ordered Al0.5In1.5O3 in R3; PBE (remark: doubtful); hole conductivity effective mass (directional harmonic mean) 1.727 m_e
ordered Sn0.5Ge0.5Se2 in I-4; PBE; hole conductivity effective mass (directional harmonic mean) 0.497 m_e
Sr2TiSnO6 in I4/m, +1% biaxial strain in the (001) plane; GLLB-SC (remark: doubtful); hole conductivity effective mass (directional harmonic mean) 1.732 m_e
ordered Mg0.5Zn0.5Sc2O4 in F-43m; PBE; hole conductivity effective mass (directional harmonic mean) 1.091 m_e
La2Si2O7 in P21/m; PBEsol; hole conductivity effective mass (directional harmonic mean) 1.849 m_e
Al2GaYN4 in P-42m, +3.6% shear strain between [110] and [001]; RPBE; hole conductivity effective mass (directional harmonic mean) 1.633 m_e
arsenopyrite (FeAsS), -2.25% biaxial strain in the (001) plane, other dimensions held; r2SCAN (remark: doubtful); hole conductivity effective mass (directional harmonic mean) 1.468 m_e
Zn4Se3Te in Cm; PBE; hole conductivity effective mass (directional harmonic mean) 0.206 m_e
Cd4Zn3SeTe6 in Cm; PBE+D3; hole conductivity effective mass (directional harmonic mean) 0.182 m_e
AlInS3 in Cm, -3% uniaxial strain along [010]; TASK; hole conductivity effective mass (directional harmonic mean) 0.624 m_e
SnHf2SiO8 in Cmm2; PBE; hole conductivity effective mass (directional harmonic mean) 2.044 m_e
marcasite FeS2 in Pnnm, +2% biaxial strain in the (001) plane, other dimensions held; PBEsol (remark: doubtful); hole conductivity effective mass (directional harmonic mean) 1.975 m_e